Simulation summary

FeI2 (P-3m1), +2% uniaxial strain along [11-20]
functional: DFT (LDA)
mean density of states in a window of roughly ±0.4 eV centred on E_F: 1.298 states/eV per atom
largest on-site spin moment: 3.250 μ_B
observed: unstrained FeI2 (CdI2 type, P-3m1): ordered moment 3.7 μB (for Fe)

In8N5As3 (Pm)
functional: PET-OMat-S (machine-learned potential)
mean atomic volume: 20.3 Å3/atom